Relaxed structures from a DFT study of an O vacancy near the interface of amorphous Al2O3 on amorphous SiO2

They can include metastable forms and reference structures, such as a clean host or a free molecule. Learned potentials proposed many of the starting structures, and made any amorphous part.

A reaction's end (Al52H2O147Si35), relaxed in HSE06:
236
Lattice="11 0 0 0 11 0 0 0 24.3453" pbc="T T T"
Al 2.114 8.915 0.012
Al 5.342 1.268 0.139
O 0.858 2.016 0.183
Si 7.033 7.521 0.278
O 3.935 9.021 0.262
O 3.046 6.113 0.413
Si 8.768 5.263 0.459
Al 5.861 4.87 0.718
O 2.086 10.597 0.674
Al 10.443 2.913 0.758
Al 0.4 0.407 0.875
H 5.064 2.713 1.07
O 7.538 4.46 1.228
O 5.988 6.64 1.182
Al 9.805 7.83 1.21
O 9.633 1.443 1.256
O 8.051 8.385 1.257
Al 3.632 10.313 1.543
O 2.715 3.271 1.645
O 1.799 8.155 1.602
O 4.986 0.396 1.704
O 9.501 6.105 1.672
Al 2.409 6.533 1.944
O 10.923 3.599 2.315
O 5.348 4.557 2.381
Al 8.495 1.314 2.575
Al 4.19 3.293 2.581
O 10.492 8.585 2.584
O 0.485 10.97 2.632
O 7.433 10.911 2.728
O 1.271 5.518 2.857
Al 7.384 9.149 2.854
Al 1.202 9.315 2.866
O 7.084 2.378 3.043
Al 1.577 3.663 2.991
Al 10.364 5.205 2.964
Al 5.45 6.768 2.963
O 5.826 8.458 3.032
Al 7.17 4.239 3.084
O 3.007 9.991 3.148
Al 5.891 0.953 3.217
O 3.661 6.627 3.248
O 8.827 4.431 3.702
O 4.494 2.043 3.764
Al 0.262 1.007 4.037
O 9.515 1.415 4.021
O 1.63 2.107 3.958
O 3.039 4.076 4.087
O 6.516 5.749 4.06
O 8.394 8.455 4.1
O 10.223 6.317 4.314
Al 10.191 8.056 4.322
O 0.977 8.608 4.491
Al 3.866 10.312 4.645
O 5.55 10.865 4.642
Al 3.09 5.766 4.724
Al 3.157 2.329 4.995
Al 9.155 5.246 5.338
Al 9.334 2.379 5.494
O 10.854 3.214 5.494
O 0.22 10.959 5.508
O 2.981 0.544 5.596
O 3.574 8.828 5.582
O 4.429 5.699 5.807
Al 6.26 5.997 5.844
Al 7.905 8.276 5.816
Al 1.891 8.334 5.924
O 8.346 3.718 6.069
O 8.088 6.466 6.115
O 2.011 6.577 6.057
O 7.956 10.083 6.122
Al 6.487 0.083 6.199
O 6.131 7.763 6.229
O 9.847 8.416 6.171
Al 9.683 10.436 6.47
Al 1.594 0.155 6.607
O 6.557 1.732 6.557
O 3.449 3.054 6.626
O 10.334 5.471 6.705
O 9.427 1.234 6.81
Al 4.732 8.587 6.872
Al 10.95 3.901 7.064
O 6.1 4.655 7.087
Al 7.096 3.213 7.176
Al 4.327 4.576 7.27
O 1.708 9.502 7.329
O 5.578 10.065 7.251
Al 9.761 6.885 7.587
O 1.27 1.458 7.727
O 1.51 4.24 7.71
Al 1.802 5.952 7.782
O 10.134 10.473 8.204
Al 2.499 2.832 8.259
O 3.494 5.862 8.328
Al 10.499 1.306 8.36
O 10.103 3.102 8.412
O 0.441 6.957 8.435
O 8.755 8.116 8.515
O 4.006 8.756 8.506
O 8.716 5.689 8.763
O 4.239 3.578 8.928
O 7.34 3.302 8.974
Al 2.433 9.38 9.003
Al 5.714 9.613 8.99
Al 8.936 9.705 9.234
O 7.322 10.385 9.321
Al 8.961 4.043 9.378
Al 7.746 7 9.42
O 6.222 7.919 9.629
O 5.056 0.109 9.719
Al 5.793 3.639 9.836
O 1.916 2.731 9.95
O 2.425 10.855 9.956
Al 3.67 5.353 10.136
O 10.829 1.02 10.192
O 1.732 5.455 10.21
Al 0.656 6.876 10.217
O 1.879 8.207 10.288
O 5.57 5.281 10.383
Al 6.664 0.631 10.522
Al 1.579 1.234 10.814
O 9.511 9.86 10.846
O 8.287 1.213 10.921
O 9.775 4.145 10.913
O 5.909 2.395 11.106
O 7.762 6.718 11.146
O 3.988 6.88 11.105
Al 4.018 10.818 11.102
Si 9.644 0.405 11.215
Al 5.841 6.96 11.217
O 10.296 7.236 11.176
Al 1.505 3.951 11.296
Si 2.907 7.98 11.61
O 3.32 4.146 11.676
O 3.66 9.32 11.871
O 5.8 10.899 11.941
O 3.084 0.979 12.051
O 0.934 2.345 12.202
O 7.593 3.956 12.248
Si 9.04 7.053 12.154
Si 9.172 4.27 12.41
Si 6.434 2.938 12.602
O 0.914 4.921 12.648
O 10.17 0.611 12.726
O 1.984 7.358 12.756
O 5.994 7.735 12.792
O 9.258 5.735 13.057
O 8.553 8.214 13.163
Si 10.782 1.989 13.327
O 5.311 3.845 13.328
Si 3.71 4.015 13.27
O 9.732 3.179 13.427
Si 6.079 0.22 13.503
O 6.848 1.663 13.509
Si 1.666 5.971 13.575
Si 3.231 1.096 13.685
Si 7.053 8.378 13.813
O 3.11 2.68 13.989
O 3.107 5.311 14.031
O 6.867 9.985 14.124
O 4.639 0.487 14.179
O 2.114 0.186 14.399
O 0.752 6.409 14.804
O 0.16 1.719 14.865
O 6.979 7.699 15.279
Si 1.081 0.606 15.576
Si 0.071 6.482 16.245
O 0.262 10.365 16.155
O 9.877 5.406 16.446
O 10.454 7.956 16.495
O 1.923 1.277 16.756
Si 6.878 7.781 16.885
O 1.214 6.175 17.328
Si 10.744 9.329 17.283
O 7.107 9.356 17.339
O 5.454 7.172 17.357
O 7.874 6.688 17.536
O 8.201 1.124 17.562
Si 8.9 5.471 17.742
O 1.663 3.628 17.78
O 8.256 3.963 17.893
O 3.193 8.104 17.923
Si 1.892 2.085 18.131
O 9.47 9.919 18.055
Si 7.993 10.54 18.074
Si 1.894 5.127 18.328
O 3.47 5.523 18.364
Si 4.248 6.96 18.377
Si 8.064 2.474 18.526
O 0.79 9.046 18.465
O 3.312 1.927 18.89
O 9.776 5.978 19.015
Si 2.288 8.905 18.978
O 0.789 1.395 19.131
O 6.564 2.271 19.135
O 2.908 10.366 19.128
O 7.324 10.77 19.545
O 9.102 2.375 19.794
O 1.138 5.178 19.765
Si 3.405 0.667 19.904
O 4.712 7.189 19.929
Si 6.399 0.985 20.124
O 4.912 0.443 20.305
Si 10.681 5.644 20.317
O 2.355 8.09 20.377
Si 0.825 1.233 20.764
O 9.726 4.601 21.1
Si 3.687 7.558 21.144
O 2.382 0.944 21.152
Si 9.713 3.014 21.164
O 0.278 2.626 21.343
O 10.859 0.133 21.425
O 10.995 6.732 21.436
O 6.761 1.491 21.584
O 4.303 8.796 21.994
O 3.434 6.305 22.113
O 9.889 8.884 22.076
O 8.928 2.508 22.474
Si 10.984 7.815 22.606
Si 9.993 10.396 22.591
Si 7.778 1.417 22.808
O 8.505 10.979 22.779
O 1.464 8.408 22.887
O 2.503 4.056 23.221
Si 4.969 9.349 23.335
Si 3.471 5.321 23.401
O 5.192 10.903 23.391
O 4.999 4.786 23.62
O 6.319 8.48 23.596
H 3.646 1.673 23.95
O 7.932 6.352 23.913
O 10.483 7.353 24.069
O 10.677 10.355 24.056
O 6.984 1.759 24.159
O 9.796 4.239 24.216
Al 2.451 2.739 24.3

A reaction's end (Al52O147Si35), relaxed in HSE06:
234
Lattice="11 0 0 0 11 0 0 0 24.3453" pbc="T T T"
Al 2.167 8.915 0.024
O 0.952 1.993 0.183
O 3.108 6.183 0.34
Si 7.042 7.401 0.302
Si 8.858 5.209 0.42
O 3.988 9.077 0.357
Al 5.969 4.726 0.588
O 2.119 10.619 0.644
Al 10.563 2.903 0.788
Al 0.444 0.411 0.884
O 9.676 1.451 1.246
O 7.647 4.381 1.171
O 6.011 6.476 1.207
Al 9.837 7.792 1.187
O 8.063 8.294 1.249
Al 3.647 10.469 1.537
O 9.56 6.068 1.633
O 1.829 8.142 1.593
O 4.849 0.838 1.733
O 2.755 3.171 1.698
Al 2.431 6.495 1.886
O 5.438 3.907 2.027
Al 4.287 2.645 2.28
O 10.966 3.518 2.386
Al 8.567 1.237 2.573
O 10.515 8.535 2.571
O 0.51 10.921 2.624
O 1.274 5.485 2.719
O 7.43 10.857 2.671
Al 7.427 9.096 2.819
Al 10.4 5.153 2.929
Al 5.418 6.787 2.925
Al 1.221 9.276 2.855
Al 1.642 3.634 3.044
Al 7.16 4.107 2.989
O 5.851 8.444 2.963
O 7.185 2.276 3.113
O 3.071 10.04 3.133
O 3.666 6.543 3.22
Al 5.987 0.932 3.329
O 8.803 4.422 3.646
O 1.701 2.002 3.937
O 4.543 2.053 3.902
O 6.325 5.56 3.895
Al 0.318 0.952 4.044
O 9.561 1.316 4.03
O 8.428 8.409 4.07
O 10.283 6.243 4.295
Al 10.225 7.98 4.305
O 2.763 4.101 4.375
O 1.001 8.578 4.479
Al 3.875 10.338 4.673
O 5.596 10.797 4.658
Al 3.059 5.767 4.764
Al 3.153 2.382 5.048
Al 9.164 5.175 5.29
Al 9.361 2.306 5.488
O 10.874 3.15 5.489
O 0.256 10.904 5.524
O 3.581 8.828 5.573
O 3.012 0.542 5.653
Al 6.229 5.916 5.734
O 4.413 5.712 5.828
Al 7.91 8.191 5.773
O 8.015 6.365 5.925
Al 1.899 8.346 5.936
O 8.367 3.645 6.033
O 2.006 6.603 6.094
O 6.127 7.709 6.145
O 7.997 10.003 6.109
Al 6.537 0.008 6.223
O 9.86 8.302 6.168
Al 9.711 10.386 6.474
Al 1.618 0.145 6.633
O 6.6 1.656 6.561
O 3.5 3.004 6.717
O 10.305 5.437 6.691
O 9.441 1.175 6.813
Al 4.747 8.524 6.852
Al 10.963 3.878 7.043
O 6.101 4.587 7.012
Al 7.11 3.163 7.142
O 5.619 9.985 7.249
Al 4.343 4.561 7.283
O 1.717 9.488 7.348
Al 9.83 6.871 7.598
O 1.272 1.444 7.744
O 1.517 4.228 7.708
Al 1.835 5.937 7.795
O 10.155 10.426 8.208
Al 2.501 2.819 8.276
O 3.521 5.859 8.331
Al 10.507 1.275 8.36
O 10.113 3.072 8.392
O 0.464 6.92 8.453
O 8.775 8.084 8.503
O 4.017 8.724 8.491
O 8.719 5.665 8.725
O 7.349 3.28 8.946
O 4.251 3.617 8.992
Al 2.456 9.355 9.01
Al 5.72 9.573 8.988
Al 8.944 9.67 9.233
Al 8.971 4.022 9.346
O 7.331 10.353 9.319
Al 7.758 6.969 9.399
O 6.235 7.885 9.607
O 5.064 0.074 9.717
Al 5.832 3.627 9.845
O 1.938 2.701 9.965
O 2.438 10.829 9.967
Al 3.712 5.305 10.126
O 10.837 0.994 10.191
O 1.765 5.42 10.209
Al 0.692 6.84 10.234
O 1.909 8.175 10.285
O 5.626 5.269 10.389
Al 6.672 0.604 10.514
Al 1.585 1.204 10.823
O 9.514 9.833 10.846
O 8.294 1.188 10.913
O 9.767 4.134 10.889
O 5.923 2.379 11.108
O 7.796 6.716 11.129
O 4.016 6.84 11.101
Al 4.029 10.797 11.111
Si 9.648 0.378 11.21
Al 5.869 6.941 11.204
O 10.332 7.22 11.18
Al 1.538 3.925 11.304
Si 2.941 7.944 11.602
O 3.343 4.122 11.696
O 3.693 9.285 11.861
O 5.805 10.895 11.942
O 3.08 0.934 12.082
Si 9.066 7.041 12.144
O 0.944 2.324 12.203
O 7.594 3.952 12.24
Si 9.174 4.257 12.388
Si 6.443 2.929 12.604
O 0.925 4.901 12.642
O 10.176 0.587 12.72
O 2.009 7.332 12.746
O 6.02 7.741 12.761
O 9.27 5.718 13.043
O 8.582 8.199 13.156
Si 10.781 1.97 13.316
O 5.326 3.832 13.345
Si 3.724 4 13.289
O 9.73 3.16 13.401
Si 6.098 0.215 13.501
O 6.865 1.656 13.51
Si 1.67 5.954 13.571
Si 3.248 1.077 13.713
Si 7.077 8.377 13.785
O 3.128 2.663 14.005
O 3.103 5.29 14.049
O 6.906 9.984 14.104
O 4.663 0.47 14.191
O 2.147 0.195 14.48
O 0.73 6.417 14.774
O 0.148 1.706 14.856
O 6.967 7.696 15.246
Si 1.07 0.626 15.611
Si 0.031 6.513 16.205
O 0.272 10.367 16.179
O 9.843 5.429 16.409
O 10.394 7.982 16.447
O 1.827 1.339 16.82
Si 6.855 7.821 16.844
O 1.182 6.255 17.294
O 5.416 7.265 17.327
Si 10.712 9.326 17.277
O 7.104 9.4 17.268
O 7.823 6.714 17.508
O 8.189 1.167 17.563
Si 8.861 5.506 17.701
O 1.655 3.726 17.776
O 8.202 4.005 17.868
O 3.206 8.267 17.968
O 9.449 9.95 18.044
Si 7.974 10.572 18.036
Si 1.834 2.187 18.168
Si 1.868 5.23 18.312
O 3.435 5.65 18.349
Si 4.231 7.076 18.374
Si 8.023 2.52 18.519
O 0.725 8.979 18.472
O 3.266 1.994 18.895
O 9.752 6.042 18.949
Si 2.216 8.959 19.027
O 6.525 2.28 19.128
O 0.734 1.581 19.222
O 2.665 10.47 19.254
O 7.266 10.765 19.493
O 1.111 5.29 19.749
O 9.056 2.479 19.791
Si 3.315 0.757 19.937
O 4.717 7.26 19.927
Si 6.33 0.965 20.072
O 4.832 0.427 20.228
Si 10.649 5.778 20.269
O 2.341 8.105 20.396
Si 0.776 1.38 20.851
O 9.7 4.752 21.072
Si 3.669 7.543 21.144
O 2.358 1.149 21.213
Si 9.602 3.172 21.164
O 10.93 6.927 21.334
O 10.887 0.206 21.497
O 0.125 2.709 21.472
O 6.664 1.39 21.561
O 3.402 6.245 22.041
O 4.258 8.732 22.083
O 9.806 9.016 22.131
O 8.633 2.811 22.394
Si 10.933 7.925 22.584
Si 9.976 10.519 22.663
Si 7.659 1.592 22.79
O 8.562 0.259 22.901
O 1.425 8.479 22.91
O 2.515 4.046 23.27
Si 3.493 5.308 23.367
Si 4.99 9.276 23.388
O 5.246 10.825 23.39
O 5.037 4.795 23.53
O 6.306 8.368 23.639
O 7.941 6.262 23.895
O 6.723 1.989 24.048
O 10.436 7.348 24.004
Al 5.063 1.401 24.068
O 10.663 10.36 24.114
O 9.931 4.209 24.204
Al 2.617 2.657 24.276
